DFT results

With HSE06, we obtain for interstitial B in diamond cubic Si [Fd-3m] (charge 0, spin 1/2, about Cs symmetry, nucleus: Si with 1 B at 2.02 Å and 3 Si at 2.35 to 2.38 Å, 2.02 Å from the atom with the most spin) (remark: this charge is never the stable one; the isotropic part lacks core polarization) a ²⁹Si HFC Axx (principal value of smallest magnitude) of -19.5 MHz, a ²⁹Si A-tensor principal component of second-largest magnitude of -20.1 MHz and a ²⁹Si A-tensor eigenvalue of greatest magnitude of -22.5 MHz.